crystal, case, theory, remark, result
"CH3F/hydroxylated anatase TiO2(001), terminal OH density 4.7 nm⁻²", "coverage 0.78 per nm², intact", r2SCAN+rVV10, the real surface's reconstruction is left out, "net QTAIM charge of the adsorbate 0.02 e; adsorption-induced change in vacuum level, ΔE_vac -0.22 eV"
MoCp adsorbed on Si-terminated Mo3Si(110), -, rev-vdW-DF2, -, net atoms-in-molecules (AIM) charge of the adsorbate 0.31 e; adsorption-induced work function shift Δφ for a surface area of 1.35 nm² per adsorbate -0.50 eV; ω_max of the adsorbate (harmonic) 3158 1/cm
"AlMe2(OiPr) adsorbed on TiN(111), with a full layer of O in the places of the next N", "coverage 1.08 per nm², intact", r2SCAN+rVV10, an idealized termination; a bond of the surface opens, net QTAIM charge of the adsorbate 0.24 e; work function change upon adsorption -1.52 eV
CH3C(C)O/Ru(0001) adsorption system, -, rev-vdW-DF2, -, net atoms-in-molecules (AIM) charge of the adsorbate -0.82 e; adsorption-induced work function shift Δφ for a surface area of 1.02 nm² per adsorbate -0.34 eV; ω_max of the adsorbate (harmonic) 3045 1/cm
PCl3 adsorbed on amorphous SiO2 with 4.1 OH per nm², "coverage 0.69 per nm², intact", r2SCAN+rVV10, "one small patch, and a learned potential made the glass; the surface is metastable, as it has a lower form", "net QTAIM charge of the adsorbate 0.02 e; adsorption-induced change in vacuum level, ΔE_vac -0.06 eV"
adsorbed CH3CH2O on Rh(111) with preadsorbed Cl at 6.0 atoms/nm², 1.01 nm² cell, rev-vdW-DF2, -, net atoms-in-molecules (AIM) charge of the adsorbate -0.36 e; adsorption-induced work function change -0.27 eV; ω_max of the adsorbate (harmonic) 3020 1/cm
CuO(Me-amd)/Cu(111), "Me-amd: N,N'-dimethylacetamidinate", rev-vdW-DF2, -, net atoms-in-molecules (AIM) charge of the adsorbate -0.90 e; adsorption-induced work function shift Δφ for a surface area of 0.9 nm² per adsorbate -1.12 eV; ω_max of the adsorbate (harmonic) 3065 1/cm
surface-bound SiBr2N(CH3)2 on silicon-terminated tetragonal MoSi2(112), -, rev-vdW-DF2, -, net atoms-in-molecules (AIM) charge of the adsorbate -0.50 e; adsorption-induced work function shift Δφ for a surface area of 1.24 nm² per adsorbate -0.45 eV; ω_max of the adsorbate (harmonic) 3050 1/cm
"SiF4 on hydroxylated rutile SnO2(110) (4.7 terminal OH, 4.7 bridging OH per nm²)", "coverage 0.78 per nm², intact", r2SCAN+rVV10, -, "net QTAIM charge of the adsorbate -0.05 e; adsorption-induced change in vacuum level, ΔE_vac 0.96 eV"
Cp adsorbed on Si-terminated CoSi2(111) precovered with 2.0 Co(Cp) per nm², 1.49 nm² cell, rev-vdW-DF2, -, net atoms-in-molecules (AIM) charge of the adsorbate -0.65 e; adsorption-induced work function change 0.30 eV; ω_max of the adsorbate (harmonic) 3137 1/cm
"WCl5 on a (2×2)-O overlayer at fcc hollows on Ir(111), θ_O = 1/4 ML", "coverage 0.98 per nm², intact", r2SCAN+rVV10, a bond of the surface opens, net QTAIM charge of the adsorbate 0.20 e; work function change upon adsorption 0.17 eV; absolute value of the Hirshfeld magnetic moment on the adsorbate 0.33 Bohr magnetons
"tricarbonyl(1,3-cyclohexadiene)ruthenium adsorbed on amorphous Si2N2O with 1.7 NH2, 3.4 OH and 3.4 NH per nm²", "coverage 0.85 per nm², intact", r2SCAN+rVV10, "one small patch, and a learned potential made the glass; the surface is metastable, as it has a lower form", "net QTAIM charge of the adsorbate 0.00 e; adsorption-induced change in vacuum level, ΔE_vac 0.13 eV"
COOH adsorbed on Si-terminated NiSi2(111), -, rev-vdW-DF2, -, net atoms-in-molecules (AIM) charge of the adsorbate -0.69 e; adsorption-induced work function shift Δφ for a surface area of 1.15 nm² per adsorbate -0.10 eV; ω_max of the adsorbate (harmonic) 3520 1/cm
clean alpha-phase Al2O3(0001) substrate after CF2 adsorption, "coverage 0.73 per nm², intact", r2SCAN+rVV10, "at best metastable, as a reacted form is lower in r2SCAN+rVV10", "net QTAIM charge of the adsorbate -0.19 e; adsorption-induced change in vacuum level, ΔE_vac -0.10 eV"
H2O on the clean bixbyite In2O3(111) surface, "coverage 0.56 per nm², intact", r2SCAN+rVV10, -, "net QTAIM charge of the adsorbate 0.01 e; adsorption-induced change in vacuum level, ΔE_vac -0.23 eV"
Hf(NH)I4 adsorbed on the Hf/N-terminated HfN(100) surface, -, rev-vdW-DF2, the program warned about an electronic state, net atoms-in-molecules (AIM) charge of the adsorbate -1.38 e; adsorption-induced work function shift Δφ for a surface area of 1.03 nm² per adsorbate 2.01 eV; ω_max of the adsorbate (harmonic) 3431 1/cm
CH3CC/W(110) adsorption system, -, rev-vdW-DF2, -, net atoms-in-molecules (AIM) charge of the adsorbate -1.39 e; adsorption-induced work function shift Δφ for a surface area of 1.14 nm² per adsorbate -0.28 eV; ω_max of the adsorbate (harmonic) 2998 1/cm
C adatom on Mo(110) precovered with 6.2 O atoms per nm², 1.12 nm² cell, rev-vdW-DF2, "the layer rearranges into a higher form than its reference, and a lower one may exist", net atoms-in-molecules (AIM) charge of the adsorbate -1.42 e; adsorption-induced work function change 0.01 eV; ω_max of the adsorbate (harmonic) 812 1/cm
Mo(CO)2 adsorbed on Mo/N-terminated β-Mo2N(001), -, rev-vdW-DF2, the surface itself rearranges, net atoms-in-molecules (AIM) charge of the adsorbate -1.39 e; adsorption-induced work function shift Δφ for a surface area of 1.08 nm² per adsorbate 0.13 eV; ω_max of the adsorbate (harmonic) 1160 1/cm
TiCl4 adsorbed at the bare (110) facet of NiAl, "coverage 1.08 per nm², intact", r2SCAN+rVV10, -, net QTAIM charge of the adsorbate -1.20 e; work function change upon adsorption 0.04 eV
HF/GaN(0001) with NH2 and NH3 on the top-layer Ga atoms in a 3:1 ratio, "coverage 0.95 per nm², intact", r2SCAN+rVV10, "the slab has an unscreened polarization field; at best metastable, as a reacted form is lower in r2SCAN+rVV10", "net QTAIM charge of the adsorbate -0.14 e; adsorption-induced change in vacuum level, ΔE_vac 0.66 eV"
"C2H4 adsorbed on Si(111), with one CH3 on each top Si atom", "coverage 0.87 per nm², intact", r2SCAN+rVV10, "at best metastable, as a reacted form is lower in r2SCAN+rVV10", "net QTAIM charge of the adsorbate 0.00 e; adsorption-induced change in vacuum level, ΔE_vac -0.01 eV"
BN(C(CH3)(NCH(CH3)2))(CH(CH3)2) adsorbed on the Co(0001) surface, -, rev-vdW-DF2, -, net atoms-in-molecules (AIM) charge of the adsorbate -0.06 e; adsorption-induced work function shift Δφ for a surface area of 1.33 nm² per adsorbate -1.46 eV; ω_max of the adsorbate (harmonic) 3134 1/cm
CHCCHCHC adsorbed on Al-terminated γ-TiAl(110), -, rev-vdW-DF2, -, net atoms-in-molecules (AIM) charge of the adsorbate -4.35 e; adsorption-induced work function shift Δφ for a surface area of 1.37 nm² per adsorbate -0.31 eV; ω_max of the adsorbate (harmonic) 2980 1/cm